Simulation summary

With HSE06 on r2SCAN geometries, we obtain for an O atom (bonded to 2 In and 2 Zn; 3.63 Å from the defect) at an O vacancy (charge 0; the missing O was bonded to 1 In and 3 Zn; nearest metals Zn at 1.4 Å, Zn at 1.8 Å, Zn at 1.9 Å, In at 2.3 Å and Zn at 3.0 Å) in amorphous In-Zn-O with In:Zn = 1:1 (remark: such values missed their lab check; a learned potential made the glass) a quadrupole coupling C_Q of ¹⁷O of 2.46 MHz.
With DFT (r2SCAN), we obtain for an O atom (bonded to 2 Ga and 1 Zn; to 1 In, 2 Ga and 1 Zn without the defect; 1.92 Å from the defect) at an O vacancy (charge 0; the missing O was bonded to 1 In and 3 Ga; nearest metals In at 1.8 Å, Ga at 2.0 Å, Ga at 2.3 Å, Ga at 2.3 Å and Zn at 3.5 Å) in amorphous mixed oxide of indium, gallium and zinc in the atomic proportions 2:3:1 (remark: such values missed their lab check; a learned potential made the glass) a quadrupole coupling C_Q of ¹⁷O of 5.00 MHz and a field-gradient asymmetry η of 0.46.
With LAK on r2SCAN geometries, we obtain for an O atom (bonded to 1 In and 2 Ga at 1.84 to 2.22 Å) in amorphous In-Ga-Zn oxide (In:Ga:Zn = 3:1:1) (defect-free, quenched sample 2) (remark: such values missed their lab check; a learned potential made the glass) a quadrupole coupling C_Q of ¹⁷O of 3.19 MHz.
With DFT (r2SCAN), we obtain for an O atom (bonded to 1 In and 2 Ga; 2.88 Å from the defect) at interstitial H (charge -1; as H on metal; nearest metals In at 1.7 Å, Zn at 1.9 Å, Ga at 2.3 Å, Ga at 2.9 Å and In at 3.3 Å) in amorphous In-Ga-Zn oxide (In:Ga:Zn = 1:3:2) (remark: such values missed their lab check; a learned potential made the glass; usually not the lowest form at this charge) a quadrupole coupling C_Q of ¹⁷O of 3.29 MHz and a field-gradient asymmetry η of 0.26.
Calculations on an O atom (bonded to 4 In at 2.15 to 2.23 Å) in amorphous In-Ga oxide (In:Ga = 1:1) (defect-free, quenched sample 3) with LAK on r2SCAN geometries (remark: such values missed their lab check; a learned potential made the glass) yield a quadrupole coupling C_Q of ¹⁷O of -2.23 MHz.
Calculations on an O atom (bonded to 3 Ga at 1.85 to 1.96 Å) (the lower in coupling of 2 such) in amorphous In-Ga-O with In:Ga = 1:5 (defect-free quenched configuration #1) with HSE06 on r2SCAN geometries (remark: such values missed their lab check; a learned potential made the glass) yield a quadrupole coupling C_Q of ¹⁷O of 5.01 MHz.
With LAK on r2SCAN geometries, we obtain for an O atom (of a hydroxyl; neighbours In at 2.24 Å (which has 5 O), In at 2.29 Å (6 O), In at 2.31 Å (5 O); H at 0.986 Å; 0.99 Å from the defect) at an O vacancy holding two H (charge +2; as one H on metal and a hydroxyl; the missing O was bonded to 1 In, 1 Ga and 1 Zn; nearest metals Ga at 1.8 Å, Zn at 2.1 Å, In at 2.1 Å, Ga at 3.0 Å and Zn at 3.6 Å) in amorphous In-Ga-Zn oxide (In:Ga:Zn = 2:1:1) (remark: such values missed their lab check; a learned potential made the glass; includes a lasting rearrangement of the glass) a quadrupole coupling C_Q of ¹⁷O of -4.94 MHz and a field-gradient asymmetry η of 0.45.
Calculations on an O atom (bonded to 3 In; to 4 In without the defect; 2.83 Å from the defect) at an O vacancy (charge +2; the missing O was bonded to 4 In; nearest metals In at 2.2 Å, In at 2.3 Å, In at 2.3 Å, In at 2.7 Å and In at 3.6 Å) in In$_{2}$O$_{3}$ with an amorphous structure with LAK on r2SCAN geometries (remark: such values missed their lab check; a learned potential made the glass; includes a lasting rearrangement of the glass) yield a quadrupole coupling C_Q of ¹⁷O of 5.13 MHz.
Calculations on an O atom (bonded to 2 In and 1 Ga; 3.90 Å from the defect) at interstitial H (charge -1; as a hydroxyl; nearest metals Zn at 2.2 Å, Zn at 2.3 Å, In at 2.5 Å, In at 2.6 Å and In at 2.7 Å) in a-InGaZnO$_{4}$ (cooling rate 270 K/ps) with DFT (r2SCAN) (remark: such values missed their lab check; a learned potential made the glass; metals trap two of the electrons, and in HSE06 such forms are almost never as stable as charge +1; includes a lasting rearrangement of the glass) yield a quadrupole coupling C_Q of ¹⁷O of 5.26 MHz and a field-gradient asymmetry η of 0.75.
With r2SCAN with semicore states, we obtain for an O atom (bonded to 1 In, 2 Ga and 1 Zn at 1.90 to 2.29 Å) in amorphous mixed oxide of indium, gallium and zinc in the atomic proportions 3:2:1 (defect-free quenched configuration #1) (remark: such values missed their lab check; a learned potential made the glass) a quadrupole coupling C_Q of ¹⁷O of 2.99 MHz.
Calculations on an O atom (bonded to 2 In and 2 Ga; 3.78 Å from the defect) at an O vacancy (charge 0; the missing O was bonded to 1 In and 2 Ga; nearest metals Ga at 1.3 Å, Ga at 1.6 Å, In at 2.2 Å, In at 3.4 Å and Ga at 3.4 Å) in amorphous mixed oxide of indium, gallium and zinc in the atomic proportions 1:4:1 with LAK on r2SCAN geometries (remark: such values missed their lab check; a learned potential made the glass) yield a quadrupole coupling C_Q of ¹⁷O of 2.08 MHz.
With HSE06 on r2SCAN geometries, we obtain for an O atom (bonded to 4 In at 2.03 to 2.37 Å) in amorphous In-Ga-O with In:Ga = 2:1 (defect-free quenched configuration #2) (remark: such values missed their lab check; a learned potential made the glass) a quadrupole coupling C_Q of ¹⁷O of 2.95 MHz.
With LAK on r2SCAN geometries, we obtain for an O atom (bonded to 3 Zn; 3.64 Å from the defect) at interstitial H (charge -1; as H on metal; nearest metals Zn at 1.6 Å, Zn at 2.7 Å, Zn at 2.8 Å, Zn at 3.0 Å and Zn at 3.2 Å) in amorphous Ga-Zn-O with Ga:Zn = 1:5 (remark: such values missed their lab check; a learned potential made the glass; usually not the lowest form at this charge; includes a lasting rearrangement of the glass) a quadrupole coupling C_Q of ¹⁷O of 4.20 MHz.
With LAK on r2SCAN geometries, we obtain for an O atom (bonded to 2 In and 1 Ga; 1.83 Å from the defect) at interstitial H (charge +1; as a hydroxyl; nearest metals In at 2.6 Å, In at 2.6 Å, In at 2.7 Å, Ga at 2.8 Å and In at 3.0 Å) in amorphous mixed oxide of indium, gallium and zinc in the atomic proportions 4:2:3 (remark: such values missed their lab check; a learned potential made the glass) a quadrupole coupling C_Q of ¹⁷O of 4.14 MHz.
With HSE06 on r2SCAN geometries, we obtain for an O atom (bonded to 1 In and 3 Zn; 3.18 Å from the defect) at an O vacancy (charge 0; the missing O was bonded to 2 In and 2 Zn; nearest metals Zn at 1.7 Å, In at 1.8 Å, In at 2.1 Å, Zn at 2.9 Å and Zn at 3.5 Å) in amorphous In-Zn-O with In:Zn = 1:2 (remark: such values missed their lab check; a learned potential made the glass; it may ionize in a larger cell) a quadrupole coupling C_Q of ¹⁷O of 2.79 MHz.
Calculations on an O atom (bonded to 1 In and 2 Zn; 1.70 Å from the defect) at interstitial H (charge +1; as a hydroxyl; nearest metals Zn at 2.2 Å, Zn at 2.5 Å, In at 2.6 Å, In at 2.8 Å and In at 2.8 Å) in amorphous mixed oxide of indium, gallium and zinc in the atomic proportions 1:1:2 with DFT (r2SCAN) (remark: such values missed their lab check; a learned potential made the glass) yield a quadrupole coupling C_Q of ¹⁷O of 3.42 MHz and a field-gradient asymmetry η of 0.24.